Calculations on the (110) surface of Fe2PtNi (Pmmm, #47) (8.5 Å film) with DFT-PBEsol yield a density of states within about 0.2 eV of the Fermi level of 0.857 states/eV per atom, a spin polarisation near the Fermi level of -58.05 % and a largest spin moment on one atom of 2.891 μB. With rev-vdW-DF2, we obtain for TaNbN2 (Imm2, #44) a density of states within about 0.2 eV of the Fermi level of 0.071 states/eV per atom. Calculations on the (11-20) surface of NiCuAl3 (P3m1, #156) (8.1 Å film) with DFT-PBEsol yield a density of states within about 0.2 eV of the Fermi level of 0.326 states/eV per atom. With DFT (r2SCAN), we obtain for the (11-20) surface of TaNbC2 (P-6m2, #187) (7.4 Å film) a density of states within about 0.2 eV of the Fermi level of 0.448 states/eV per atom. Calculations on the (100) surface of Hf4AgCu (C2/m) (5.7 Å film) with DFT-PBEsol yield a density of states within about 0.2 eV of the Fermi level of 2.395 states/eV per atom. With DFT-PBEsol, we obtain for the (111) surface of Co (Fm-3m, #225) (12.0 Å film) a density of states within about 0.2 eV of the Fermi level of 0.912 states/eV per atom, a spin polarisation near the Fermi level of -67.08 % and a largest spin moment on one atom of 1.793 μB. With rev-vdW-DF2, we obtain for Ti2SiGe3 (C2) a density of states within about 0.2 eV of the Fermi level of 0.368 states/eV per atom. Calculations on the (001) surface of rock salt CdO (14.1 Å film) with DFT (LDA) yield a density of states within about 0.2 eV of the Fermi level of 0.199 states/eV per atom. With DFT (LDA), we obtain for the (11-20) surface of MoN (P6_3/mmc, #194) (4.2 Å film) a density of states within about 0.2 eV of the Fermi level of 0.470 states/eV per atom. Calculations on the (001) surface of C49 TiSi2 (3.6 Å film) with DFT (LDA) (remark: doubtful) yield a density of states within about 0.2 eV of the Fermi level of 0.729 states/eV per atom. With DFT (LDA), we obtain for the (100) surface of MoP2 (C2/m) (7.4 Å film) a density of states within about 0.2 eV of the Fermi level of 0.462 states/eV per atom. Calculations on the (010) surface of HfZrIn2 (P21/m) (8.2 Å film) with DFT (LDA) yield a density of states within about 0.2 eV of the Fermi level of 0.966 states/eV per atom. With DFT-PBE, we obtain for a (111)-oriented slab of Fe (about 8 Å thick) a density of states within about 0.2 eV of the Fermi level of 1.099 states/eV per atom, a spin polarisation near the Fermi level of 8.19 % and a largest spin moment on one atom of 2.809 μB. With DFT (r2SCAN), we obtain for the (001) surface of IrPd2NiGe2 (P-4m2, #115) (6.4 Å film) a density of states within about 0.2 eV of the Fermi level of 0.591 states/eV per atom. With DFT (r2SCAN), we obtain for the (11-20) surface of Ca2N (R-3m) (8.9 Å film) a density of states within about 0.2 eV of the Fermi level of 0.292 states/eV per atom. With PBE+D3(BJ), we obtain for a sheet of Pt2SSe2Te (P3m1) (3 layers) a density of states within about 0.2 eV of the Fermi level of 0.246 states/eV per atom. With DFT-PBEsol, we obtain for the (100) surface of W3GeSi5 (Fmm2, #42) (6.8 Å film) a density of states within about 0.2 eV of the Fermi level of 0.710 states/eV per atom. Calculations on the (101) surface of TiSb2 (I4/mcm) (10.8 Å film) with r2SCAN+SOC yield a density of states within about 0.2 eV of the Fermi level of 0.529 states/eV per atom. Calculations on the (10-10) surface of NiAl (R-3m, #166) (7.0 Å film) with DFT (LDA) yield a density of states within about 0.2 eV of the Fermi level of 0.520 states/eV per atom. With DFT (LDA), we obtain for the (001) surface of ScGe (Cmcm, #63) (9.3 Å film) a density of states within about 0.2 eV of the Fermi level of 0.503 states/eV per atom. With DFT (r2SCAN), we obtain for the (100) surface of PtCu2 (I4/mmm, #139) (5.5 Å film) a density of states within about 0.2 eV of the Fermi level of 0.608 states/eV per atom. With DFT (r2SCAN), we obtain for the (10-10) surface of hcp Pd (P63/mmc) (9.4 Å film) a density of states within about 0.2 eV of the Fermi level of 1.581 states/eV per atom. Calculations on an atomically thin sheet of GeGaSbTe4 (R3m, #160) (2 layers) with DFT (LDA) (remark: doubtful) yield a density of states within about 0.2 eV of the Fermi level of 0.670 states/eV per atom. Calculations on the (110) surface of TiNbRu2 (P4/mmm) (6.5 Å film) with DFT-PBE (remark: doubtful) yield a density of states within about 0.2 eV of the Fermi level of 0.776 states/eV per atom.